Calculated properties

formula, symmetry, theory, result
Ba6ZrTe3Se5, Fmm2, PBEsol, hole effective mass (harmonic mean over directions) 0.506 m0; VRH shear modulus G 18.88 GPa; VRH Young's modulus 47.75 GPa; VRH Poisson's ratio 0.264; v_L (polycrystal) 3.455 km/s
AgGa2S3I, Cm, PBEsol, volume per atom 23.8 Å^3/atom